- Fm-3m Ag(110) on Pnma Ca3SiO(100): r2SCAN+rVV10 (remark: this method failed a lab check: work of separation) W_sep 1.55 J/m²
- rhombohedral KPrS₂ (0001)/hexagonal WSe₂ (0001) interface: r2SCAN+rVV10 W_sep 0.204 J/m², shortest interfacial contact distance 3.30 Å, interfacial dipole shift -1.16 eV
- orthorhombic Ca₃GeO (121)/cubic RuSi (110) interface: r2SCAN+rVV10 W_sep 2.10 J/m², shortest interfacial contact distance 2.54 Å, interfacial dipole shift -3.08 eV
- face-centered cubic Pt (111)/α-Al (111) interface: r2SCAN+rVV10 W_sep 5.51 J/m², shortest interfacial contact distance 2.52 Å, contact potential difference (CPD) 1.71 eV
- trigonal BaMg₂P₂ (101̄1)/trigonal BaMg₂Bi₂ (0001) interface, lattice match 2: r2SCAN+rVV10 W_sep 0.782 J/m², shortest interfacial contact distance 2.50 Å, interfacial dipole shift -0.883 eV
- Sn (100)–MgO (110) interface: r2SCAN+rVV10 (remark: this method failed a lab check: a work of adhesion's change between two substrates) W_sep 0.970 J/m², effective work of adhesion min(W_sep, 2γ_metal) 0.970 J/m², contact angle (CA) 50.7 degrees; vs observed: Sn on MgO: work of adhesion = 0.084 J/m² (single crystal, (111) face, 873 K, liquid metal, from contact angle)
- SnSe (010) (Cmcm)/SiC (110) (F4̄3m) interface: r2SCAN+rVV10 W_sep 1.21 J/m², shortest interfacial contact distance 2.35 Å, interfacial dipole shift -1.23 eV
- fcc Co (111)/face-centered cubic Pt (111) interface: r2SCAN+rVV10 W_sep 4.59 J/m², shortest interfacial contact distance 2.42 Å, contact potential difference (CPD) -0.524 eV
- hexagonal NbB₂ (112̄0)/tetragonal Nb₅Si₃ (101) interface: r2SCAN+rVV10 W_sep 4.20 J/m², shortest interfacial contact distance 2.01 Å, contact potential difference (CPD) 1.23 eV
- C2/m TaSb2(10-1) on Pm-3m SmRh(110): r2SCAN+rVV10 W_sep 1.98 J/m², shortest interfacial contact distance 2.59 Å, contact potential difference (CPD) 1.46 eV
- hexagonal C (0001)/rhombohedral CsICl₂ (112̄0) interface: r2SCAN+rVV10 (remark: this method failed a lab check: work of separation) W_sep 0.257 J/m²
- Im-3m Li(110) on Pm-3m LuMg(110), fit 2: r2SCAN+rVV10 W_sep 1.44 J/m², shortest interfacial contact distance 2.89 Å, contact potential difference (CPD) -0.619 eV
- cubic SrMg (110)/hexagonal Ru (0001) interface, lattice match 3: r2SCAN+rVV10 W_sep 2.64 J/m², shortest interfacial contact distance 2.67 Å, contact potential difference (CPD) -2.15 eV
- Pm-3m HoRh(110) on I4/mcm Co2B(101): r2SCAN+rVV10 W_sep 3.68 J/m², shortest interfacial contact distance 2.30 Å, contact potential difference (CPD) -0.696 eV
- L12-ordered CuAu₃ (100)/tetragonal AgLaOS (102) interface: r2SCAN+rVV10 (remark: this method failed a lab check: work of separation) W_sep 1.61 J/m²
- tetragonal Mo₃B₂ (100)/cubic MgSe₂ (110) interface: r2SCAN+rVV10 (remark: this method failed a lab check: work of separation) W_sep 2.86 J/m²